Calculated properties

We ran r2SCAN+rVV10 on orthorhombic RhCo2Ni in Pmm2 and found that its D(E) averaged from about 0.2 eV below to about 0.2 eV above E_F is 0.751 states/eV per atom, its average Fermi velocity is 3.270 10⁵ m/s, its spin polarization ratio near the Fermi energy is -57.82 % and its largest single-site spin moment (m_max) is 2.011 μB.
We ran GGA-PBE on monoclinic TaNbTiSi6 in P2 and found that its D(E) averaged from about 0.2 eV below to about 0.2 eV above E_F is 0.250 states/eV per atom.
When tetragonal GaAl2 in I4/mmm (under uniaxial strain of +0.8% in the [100] direction) is calculated with AM05 (remark: doubtful: the k-mesh, or the interpolation on it, may be too coarse), the D(E) averaged from about 0.2 eV below to about 0.2 eV above E_F is 0.353 states/eV per atom and the average Fermi velocity is 13.21 10⁵ m/s.
We ran rev-vdW-DF2 on tetragonal Ta3NbC4 in P4/mmm and found that its D(E) averaged from about 0.2 eV below to about 0.2 eV above E_F is 0.334 states/eV per atom.
We ran PW91 on rhombohedral MgRuP2 in R3m and found that its D(E) averaged from about 0.2 eV below to about 0.2 eV above E_F is 0.875 states/eV per atom and its average Fermi velocity is 3.337 10⁵ m/s.
When Fe3Co in Cmmm (+1.5% uniaxial strain along [001]) is calculated with TPSS, the D(E) averaged from about 0.2 eV below to about 0.2 eV above E_F is 0.827 states/eV per atom, the average Fermi velocity is 3.450 10⁵ m/s, the spin polarization ratio near the Fermi energy is 3.17 % and the largest single-site spin moment (m_max) is 2.353 μB.
We ran GGA-PBEsol on a two-dimensional crystal of NiFI and found that its D(E) averaged from about 0.2 eV below to about 0.2 eV above E_F is 0.436 states/eV per atom, its spin polarization ratio near the Fermi energy is -33.86 % and its largest single-site spin moment (m_max) is 1.270 μB.
We ran r2SCAN+rVV10 on orthorhombic ScBN2 in Amm2 and found that its D(E) averaged from about 0.2 eV below to about 0.2 eV above E_F is 0.052 states/eV per atom.
When hexagonal TaW4CN4 in P-6m2 (under biaxial strain of +2% in the (0001) plane) is calculated with r²SCAN (remark: doubtful: the k-mesh, or the interpolation on it, may be too coarse), the D(E) averaged from about 0.2 eV below to about 0.2 eV above E_F is 0.390 states/eV per atom.
We ran GGA-PBE on tetragonal TiNbO4 in I-4m2 (under biaxial strain of +0.8% in the (001) plane) and found that its D(E) averaged from about 0.2 eV below to about 0.2 eV above E_F is 0.585 states/eV per atom, its spin polarization ratio near the Fermi energy is 68.82 %, its largest single-site spin moment (m_max) is 0.443 μB, its energy relative to the unstrained structure is 1.166 meV per atom and its mean in-plane normal stress in the tension-positive convention is 2.057 GPa.
We ran PW91 on tetragonal CrFeNiCu in P4mm and found that its D(E) averaged from about 0.2 eV below to about 0.2 eV above E_F is 1.091 states/eV per atom, its average Fermi velocity is 2.302 10⁵ m/s, its spin polarization ratio near the Fermi energy is -16.85 % and its largest single-site spin moment (m_max) is 2.671 μB.
When face-centered cubic Au is calculated with WC, the D(E) averaged from about 0.2 eV below to about 0.2 eV above E_F is 0.278 states/eV per atom and the average Fermi velocity is 13.49 10⁵ m/s.
When L21 AuCuZn2 is calculated with r²SCAN, the D(E) averaged from about 0.2 eV below to about 0.2 eV above E_F is 0.228 states/eV per atom and the average Fermi velocity is 14.33 10⁵ m/s.
When hexagonal EuAgBi in P63/mmc (+3% biaxial strain parallel to (0001), zero out-of-plane strain) is calculated with GGA-PBEsol (remark: doubtful), the D(E) averaged from about 0.2 eV below to about 0.2 eV above E_F is 0.816 states/eV per atom and the spin polarization ratio near the Fermi energy is 84.75 %.
We ran PBEsol+D3(BJ) on trigonal LiAu2 in P-3m1 and found that its D(E) averaged from about 0.2 eV below to about 0.2 eV above E_F is 0.253 states/eV per atom and its average Fermi velocity is 11.95 10⁵ m/s.
We ran LDA on tetragonal AgGaO2 in I-42d (remark: doubtful) and found that its D(E) averaged from about 0.2 eV below to about 0.2 eV above E_F is 0.041 states/eV per atom.